{"formula": "Sb_2 adsorbed on TMS-functionalized α-cristobalite SiO2(101) (2.4 O-TMS and 2.4 OH groups per nm²)", "case": "adsorption only, no surface reaction", "xc": "r2SCAN+rVV10", "remark": "this method missed its lab check; may include a change of the surface itself; an atom lies within the surface", "energy of the heaped or upright form less the flat-lying form [eV]": -0.08}
{"formula": "a 4-atom Nb cluster on β-Si3N4(10-10) with 4.5 NH2 and 4.5 NH per nm²", "case": "unreacted with the surface", "xc": "GGA-PBEsol", "remark": "the same calculation in r2SCAN+rVV10 missed its lab check; may include a change of the surface itself; rests on an intact structure that is metastable against reacting with the surface; the flat form isn't level", "energy of the heaped or upright form less the flat-lying form [eV]": -0.41}